Crystal & System & Method & Remark & NQCC C_Q for ¹⁷O [MHz] \\
\hline
amorphous InGaZnO4 & O atom (bonded to 1 In and 2 Ga; 2.46 Å from the defect) at an O vacancy holding one H (charge +1; as H on metal; the missing O was bonded to 3 In and 1 Ga; nearest metals In at 2.2 Å, Ga at 2.3 Å, In at 2.3 Å, In at 2.7 Å and Ga at 3.6 Å) & HSE06 on r2SCAN geometries & such values missed their lab check; a learned potential made the glass & 4.68 \\